Calculated properties

Within r2SCAN0, ScAlN2 (P-4m2) is found to have a V/N of 12.3 A^3/atom. WReS4 (tungsten rhenium sulfide) (Cm) was studied in rev-vdW-DF2, where its V/N equals 17.8 A^3/atom. CsO3 (P21/c) was studied in PBEsol, where its V/N equals 20.0 A^3/atom. Within PET-MAD-S 1.6+D3(BJ) (machine-learned potential), Li2YLuF8 (lithium yttrium lutetium fluoride) (I-4) is found to have a V/N of 11.5 A^3/atom.